Simulation summary

We ran HSE06 ΔSCF on r²SCAN+rVV10 geometries on a Cl atom (bonded to Si of the surface; one of 3 alike) of reacted NbCl5 (split into Cl2Nb (on Si) and 3 × Cl (on Si)) on bare Si(100), with buckled dimers (p(2×2)) (coverage 0.85 per nm²) (remark: not checked against measurements; other products may be lower) and found that its Cl 2p3/2 binding energy shift relative to the average over inequivalent Cl atoms bonded to Nb in gas-phase NbCl5 is -2.04 eV. When an O atom (bonded to 2 In and 2 Ga at 1.93 to 2.22 Å) in In-Ga-Zn oxide (amorphous, 10:1:1 metal atomic ratio) (defect-free quenched configuration #3) is calculated with HSE06 on r²SCAN geometries (remark: such values missed their lab check; a learned potential made the glass; the sign means little, as η is near 1), the C_Q(¹⁷O) is -1.54 MHz. When the etch step (*O)3Si(CH3) + H2O(g) → (*O)2Si(CH3)(OH) + *OH (H2O breaking the Si-O back bond) on α-cristobalite SiO2(101) surface with 4.9 single silanols/nm² (simulation cell of 1.63 nm²) is calculated with HSE06-D3(BJ)//r²SCAN+rVV10 (remark: r2SCAN+rVV10 missed its lab check on barriers), the Ea (from the adsorbed state) is 2.09 eV, the ETS (relative to separated reactants) is 1.52 eV and the back-reaction barrier is 1.51 eV. When the gas-phase reaction Ti(NMe2)4 + H2 → TiH(NMe2)3 + HNMe2 is calculated with ωB97M-V//PBE0-D3(BJ) (remark: not checked against measurements), the single-step enthalpy of the transition state relative to separated reactants at 298 K is 113.2 kJ/mol, the one-step Gibbs free energy barrier at 298 K and 1 bar relative to the separated reactants is 155 kJ/mol, the one-step Gibbs free energy barrier at 500 K and 1 bar relative to the separated reactants is 182 kJ/mol and the one-step Gibbs free energy barrier at 700 K and 1 bar relative to the separated reactants is 209 kJ/mol. When the gas-phase reaction ZrCl3(dmae) → ZrCl3 + dmae (dmae: 2-dimethylaminoethoxo) is calculated with PBE0-D3(BJ) (remark: not checked against measurements), the bond dissociation enthalpy (BDE) at 298 K is 515.1 kJ/mol and the ΔS(298 K, 1 bar) for the reaction is 210 J/(mol K). When Ga/1T-PtS2 monolayer with one upper-face S monovacancy (one Ga atom, no substrate) is calculated with HSE06+rVV10 on r²SCAN+rVV10 geometries (remark: the same calculation in r2SCAN+rVV10 missed its lab check; may not be converged; a lower state that displaces an atom of the sheet isn't counted), the Eb at the lowest-energy site, relative to the free atom (positive = bound) is 3.37 eV and the energy of the lowest-energy site referenced to the adatom on the pristine sheet is -1.64 eV. We ran r²SCAN on interstitial O2 in a-In2O3 (in the configuration beside a void that for defect charge 0 is triplet-state O2, one oxygen atom having a 2.50 Å bond to indium and the other no bond to a metal) (remark: a learned potential made the glass; not checked against measurements, and a related check on crystals missed; one site in one model; in a larger cell the conduction band may take its electrons; includes a lasting rearrangement of the glass) and found that its U_eff is 1.06 eV. We ran r²SCAN-D4//ωB97X-D3(BJ) on the reaction GeCl2Br2(g) → GeClBr2(g) + Cl(g) (remark: not checked against measurements) and found that its BDE at 0 K is 3.59 eV. When a free-standing Hf0.5Zr0.5O2 slab (parent phase: polar orthorhombic Pca21, orientation: (110), cation layers: 8) (polarized along c, alternating planes of hafnium and zirconium, 2 oxygen per 37 Å² of each face exchanged for 2 fluorine apiece) is calculated with r²SCAN+rVV10 (remark: not checked against measurements), the bulk-referenced out-of-plane strain between cation planes 1 and 2 (labeled from the surface, two-face average) is 3.8 %, the bulk-referenced out-of-plane strain between cation planes 2 and 3 (labeled from the surface, two-face average) is -1.7 %, the bulk-referenced out-of-plane strain between cation planes 3 and 4 (labeled from the surface, two-face average) is 2.5 % and the bulk-referenced out-of-plane strain between cation planes 4 and 5 (labeled from the surface, two-face average) is -1.2 %. We ran r²SCAN+rVV10 on Mg/Ta co-substituted AlN in the layered hexagonal phase, kept flat, with cation-site fractions of 16.7% and 8.33%, respectively (film constrained in plane to the (0001) net of the wurtzite phase, equibiaxial strain +1%, alloy modeled by one Al36Mg8Ta4N48 SQS) and found that its ECN of N is 3.9 and its average bond distance of N to its bonded neighbors is 1.891 angstrom. We ran r²SCAN on Si on Hf's site next to interstitial O in monoclinic HfO2 (P21/c) (charge 0, at a 4-fold site of O, C1 symmetry, local vibrational mode: the highest of 2, mainly a stretch of O-O) and found that its mode kinetic energy fraction on O at 1.44 Å from the defect's O is 0.52 and its fraction of the mode's kinetic energy localized on the defect's O atom is 0.46. When gaseous GaEt3(NHMe2) is calculated with PBE0-D3(BJ), the total dipole moment is 4.14 D, the HOMO eigenvalue is -6.19 eV, the calculated energy difference between the LUMO and the HOMO is 5.74 eV, the ZPE is 760.4 kJ/mol, the S°_298 is 541 J/(mol K) and the harmonic vibrational frequency of the most intense IR band is 3094 cm^-1. We ran harmonic transition-state theory on optB88-vdW//rev-vdW-DF2 on the surface reaction NH3(ads) + Cl(ads) → NH2(ads) + HCl(ads) on γ-TiAl(110), Al-terminated (remark: the same calculation in rev-vdW-DF2 missed its lab check on barriers; a lower minimum lies just before the saddle) and found that its log10 of the forward reaction rate per site in s⁻¹ at unit coverages and 200 °C is -1.5, its log10 of the forward reaction rate per site in s⁻¹ at unit coverages and 300 °C is 0.8 and its log10 of the forward reaction rate per site in s⁻¹ at unit coverages and 400 °C is 2.5. When an O atom (bonded to 3 In and 1 Ga; 3.58 Å from the defect) at interstitial H (charge -1; as a hydroxyl; nearest metals In at 2.7 Å, In at 2.8 Å, In at 2.9 Å, Ga at 2.9 Å and Ga at 2.9 Å) in In-Ga-Zn oxide (amorphous, 2:1:1 metal atomic ratio) is calculated with r²SCAN (remark: such values missed their lab check; a learned potential made the glass; metals trap two of the electrons, and in HSE06 such forms are almost never as stable as charge +1; includes a lasting rearrangement of the glass), the C_Q(¹⁷O) is 1.96 MHz and the η (EFG) is 0.27. When the gas-phase reaction P(NiPr2)3 → P(NHiPr)(NiPr2)2 + propene is calculated with transition-state theory on ωB97M(2)//PBE0-D3(BJ) (remark: not checked against measurements), the log10 of the HPL rate constant k∞ in s⁻¹ at 200 °C is -16.5, the log10 of the HPL rate constant k∞ in s⁻¹ at 300 °C is -11.3 and the log10 of the HPL rate constant k∞ in s⁻¹ at 400 °C is -7.5. When the gas-phase dissociative electron attachment e⁻ + Al(Me-amd) → Al + Me-amd⁻ (Me-amd: N,N'-dimethylacetamidinato) is calculated with B2GP-PLYP-D3(BJ)//ωB97X-D3(BJ) (remark: not checked against measurements), the thermodynamic threshold energy at 0 K is 2.68 eV.